Simulation summary

Formula, Case, Theory, Remark, "Eb,H (positive if bound) w.r.t. interstitial H 5.5 Å into ZnO at EF = EV(ZnO) [eV]", "Binding energy (positive if bound) relative to interstitial H 5.5 Å into the ZnO, Fermi level at mid-gap of ZnO [eV]"
O-vacancy–H complex near the interface of non-crystalline Al2O3 on ZnO(11-20), 0.5 Å into the ZnO from interface 1, r²SCAN, one site in one model; the passivant doesn't stay bonded at the defect; its depth differs with its charge; not checked against measurements, 1.27, 1.27